Within PBEsol, the TaMnFeSn (110) surface [F-43m] (8.6 Å thick film) (remark: doubtful) is found to have a workfunction of 4.59 eV. Within r²SCAN+SOC, the SrLaCu2As2 (11-20) surface [P-3m1] (4.2 Å thick film) is found to have a workfunction of 3.02 eV. the RhPdGa (110) surface [I4mm] (12.3 Å thick film) was studied in r2SCAN, where its workfunction equals 4.94 eV. A (100) film of WPt2Ni (about 10 Å thick ({110} on the underlying tetragonal axes), with Mn for the outermost Ni) was studied in r2SCAN, where its workfunction equals 4.94 eV. A nanosheet of Nb2WS4Se2 [Cm] (2 ML) was studied in BEEF-vdW (remark: doubtful), where its workfunction equals 6.21 eV. Within PBEsol, the Y3Pd2 (100) surface [P4/mbm] (11.5 Å thick film) is found to have a workfunction of 3.42 eV. A (100) surface slab of SrPt2ZnGe (thickness t ≈ 9 Å (ordered-cell indices), Ni substitution at the outermost Pt sites) was studied in HSE06, where its workfunction equals 3.39 eV. Within mTASK, the (010) surface of CaNbBi2O8 [Cmmm] (3.6 Å film) is found to have a workfunction of 4.41 eV.